DFT results

Formula  Space group  Method  Frequency of the lowest Γ-point optical mode (negative values denote imaginary frequencies) [cm-1]
tetragonal InLa2Zn3Al4  P-4m2, #115  PET-MAD-S 1.6 (machine-learned potential)  65.48
monoclinic LiScCl4  P2/m, #10  PET-OMAD-S+D3(BJ) (machine-learned potential)  96.28